First-principles data

When tetragonal HgAg<sub>2</sub>SiTe<sub>4</sub>(100) in I-42m, #121 (15.5 Å slab) is calculated with LDA, the electron affinity is 4.9 eV.
When the (100) surface of HfO2 in Pca21 (7.8 Å film) is calculated with r2SCAN, the electron affinity is 3.0 eV. Measurements on HfO2 (phase not stated) find an electron affinity of 2.7 eV.
We ran PBE on monoclinic lutetium orthotantalate(001) in P2/c, #13 (5.2 Å slab) and found that its electron affinity is 3.4 eV.
We ran LDA on trigonal ordered AlAs<sub>0.5</sub>P<sub>0.5</sub>(11-20) in P3m1, #156 (7.9 Å slab) and found that its electron affinity is 4.0 eV.
We ran LDA on a two-dimensional crystal of monoclinic ordered Hf<sub>0.5</sub>Zr<sub>0.5</sub>Se<sub>2</sub> in C2/m, #12 (4 ML) and found that its electron affinity is 5.5 eV.
We ran r2SCAN on a neutral Si-on-P antisite (site 1 of 3) in a sheet of SiP (36-atom cell) (remark: doubtful) and found that its electron affinity is 4.9 eV.
When the (11-20) surface of Tl2ClBr in R-3m (4.5 Å film) is calculated with vdW-DF-C09, the electron affinity is 2.0 eV.
When neutral sulfur on the selenium site (S<sub>Se</sub>) (site 1 of 3) in a sheet of ordered Sb<sub>2</sub>S<sub>0.5</sub>Se<sub>2.5</sub> (20 atoms/cell) is calculated with PBEsol, the electron affinity is 5.0 eV.
When the (001) surface of ZrGeO4 in I41/a (5.3 Å film) is calculated with PBE, the electron affinity is 3.6 eV.
When monoclinic GaAgSeTe(010) in Cc, #9 (4.3 Å slab) is calculated with PBEsol, the electron affinity is 3.8 eV.
We ran PBE on trigonal Mg<sub>2</sub>PCl(11-20) in P3m1, #156 (11.9 Å slab) and found that its electron affinity is 3.5 eV.
We ran r2SCAN+D3(BJ) on a two-dimensional crystal of rhombohedral BiSbSeTe<sub>2</sub> in R3m, #160 (2 ML) (remark: doubtful) and found that its electron affinity is 4.4 eV.
When a (001)-oriented surface of neighborite (sodium magnesium trifluoride) (8.0 Å slab) is calculated with HSE06@PBE, the electron affinity is 1.8 eV.
When the (100) surface of GeHfO4 in Cmmm (13.1 Å film) is calculated with HSE06@PBE, the electron affinity is 6.3 eV.
When hexagonal ordered ZnS<sub>0.5</sub>Se<sub>0.5</sub>(10-10) in P6<sub>3</sub>mc, #186 (16.8 Å slab) is calculated with PBE0@PBE, the electron affinity is 3.2 eV.
We ran PBE0@PBE on trigonal Cd<sub>2</sub>MgO<sub>3</sub>(10-10) in P-3m1, #164 (5.6 Å slab) and found that its electron affinity is 4.6 eV.
When tetragonal MgKSb(100) in P4/nmm, #129 (19.4 Å slab) is calculated with vdW-DF-cx, the electron affinity is 2.3 eV.
When tetragonal Ga<sub>3</sub>P<sub>2</sub>As(100) in I-4m2, #119 (7.7 Å slab) is calculated with PBE, the electron affinity is 4.1 eV.
When a two-dimensional crystal of tetragonal CdTeMoO<sub>6</sub> in P-42<sub>1</sub>m, #113 (layer count 1) is calculated with rev-vdW-DF2, the electron affinity is 5.0 eV.
We ran PBE+D3(BJ) on a two-dimensional crystal of monoclinic ordered WS<sub>1.5</sub>Se<sub>0.5</sub> in Cm, #8 (3 ML) (remark: doubtful) and found that its electron affinity is 4.8 eV.
When aluminium nitride(10-10) (10.8 Å slab) is calculated with LDA, the electron affinity is 3.3 eV. In experiments on AlN (P63mc), the electron affinity is 1.9 eV.
When monoclinic Ge<sub>2</sub>SiN<sub>4</sub>(010) in P2<sub>1</sub>/m, #11 (4.6 Å slab) is calculated with LDA, the electron affinity is 5.7 eV.
We ran vdW-DF-cx on Ruddlesden-Popper ZrBa<sub>2</sub>O<sub>4</sub>(001) in I4/mmm, #139 (20.2 Å slab) and found that its electron affinity is 0.4 eV.
We ran RPBE on the (100) surface of Li2Bi2Se3S in Imm2 (11.2 Å film) and found that its electron affinity is 3.8 eV.